r2SCAN+rVV10 run on cubic CdS (space group No. 223) finished: energy spacing of the two uppermost valence bands = 0.00 eV
r2SCAN+rVV10 run on HfNF (space group Pmmn) finished: energy spacing of the two uppermost valence bands = 1.26 eV
DFT (r2SCAN) run on rhombohedral Li3Y3ZrSe8 (space group No. 166) finished: energy spacing of the two uppermost valence bands = 0.00 eV
r2SCAN+rVV10 run on monoclinic C17H11IN6 (space group No. 9) finished: energy spacing of the two uppermost valence bands = 0.00 eV
r2SCAN+rVV10 run on C12H10CdCl2N6S2 (space group P2/c) finished: energy spacing of the two uppermost valence bands = 0.00 eV
r2SCAN+rVV10 run on ZrI2Cl (space group Amm2) finished: energy spacing of the two uppermost valence bands = 2.55 eV
r2SCAN+rVV10 run on C26H24N2NiO2S4 (space group P-1) finished: energy spacing of the two uppermost valence bands = 0.25 eV
r2SCAN+rVV10 run on Na2BaThTe4 (space group P2/m) finished: energy spacing of the two uppermost valence bands = 0.00 eV
DFT (r2SCAN) run on orthorhombic KAg2ZnF5 (space group No. 71) finished: energy spacing of the two uppermost valence bands = 0.16 eV
DFT (r2SCAN) run on trigonal NaAlMo2O8 (space group No. 164) finished: energy spacing of the two uppermost valence bands = 0.14 eV
DFT (r2SCAN) run on orthorhombic Li3VO4 (space group No. 62) finished: energy spacing of the two uppermost valence bands = 0.00 eV
DFT (r2SCAN) run on monoclinic Na2PbHgF8 (space group No. 10) finished: energy spacing of the two uppermost valence bands = 0.76 eV